Simulation summary

Bi(0001) on Sr2TiO4(001) (K2NiF4 structure) by r²SCAN+rVV10 (remark: this method failed a lab check: a work of adhesion's change between two substrates) -> W_sep 0.41 J/m2, W_ad (capped at 2γ_metal) 0.41 J/m2, wetting angle 71 degrees
SbAsTe3 (C2/m, monoclinic) by r²SCAN+SOC (remark: The undoped crystal's own electrons and holes change the coefficient by 10 μV/K or more up to 10¹⁸ per cm³ at 300 K, up to 10¹⁹ at 600 K and up to 10²⁰ at 900 K, and the second set's often at heavier doping and lower temperature too. Those values, of which some even have their sign reversed, hang on the gap, and on giving electrons and holes the same relaxation time. r2SCAN usually makes a gap too narrow. HSE06 gives these bands a gap of 0.35 eV) -> intrinsic Seebeck coefficient at 300 K 44 uV/K
MnCr2S4 (C2/m, monoclinic) by r²SCAN+SOC -> μ_orb of Mn (spins ∥ b) 0.006 μB, μ_orb of Cr (spins ∥ b) -0.016 μB, Mn orbital moment for magnetization along [−0.15 0 1] 0.007 μB, Cr orbital moment for magnetization along [−0.15 0 1] -0.015 μB
CdSnAs2 (100) (I-42d)/MgGeAs2 (001) (I-42d) by HSE06 (remark: not checked against measurements) -> VBO (CdSnAs2 − MgGeAs2) 0.24 eV
NbP (001) (I4_1md) grown on GaN (10-10) (P6_3mc) by r²SCAN+rVV10 (remark: this method failed a lab check: work of separation) -> W_sep 1.48 J/m2
Y2FeAu (P4/mmm, tetragonal) by r²SCAN -> EFG tensor eigenvalue V_zz for Au -18.4 ×10²¹ V/m², η of the EFG at Au 0.00, magnitude of e²qQ/h at the Au site 243 MHz
LaSbO (C2/m, monoclinic) by r²SCAN -> η of the EFG at O 0.81
MnSnO4 (Cmmm) by r²SCAN+U -> O a-axis RMS displacement at 298 K 0.073 angstrom, rms displacement of O along the b axis at 298 K 0.079 angstrom, rms vibrational amplitude of oxygen in the c direction at 298 K 0.061 angstrom